First-principles data

- zinc-blende SiC, Mg on the C site, zero net charge, vacancy-interstitial-type complex with magnesium off-center, concentration 1x10^20 cm^-3: HSE06 (partly with r2SCAN force constants) + T-matrix and Boltzmann transport (remark: the same calculation in r2SCAN missed its lab check; from a small supercell, whose images affect the defect strongly) mode-averaged phonon-defect scattering rate at ν = 2 THz 0.76 ns⁻¹, mode-averaged phonon-defect scattering rate at ν = 3 THz 5.5 ns⁻¹, mode-averaged phonon-defect scattering rate at ν = 4 THz 34 ns⁻¹, mode-averaged phonon-defect scattering rate at ν = 6 THz 290 ns⁻¹, mode-averaged phonon-defect scattering rate at ν = 8 THz 230 ns⁻¹, mode-averaged phonon-defect scattering rate at ν = 12 THz 220 ns⁻¹